Simulation summary

At the PBE level, NaLiSe (F-43m) ((001) in-plane biaxial strain of -2.25%, no out-of-plane cell relaxation) shows a calculated smallest valence-to-conduction band gap at the same k-point of 2.642 eV.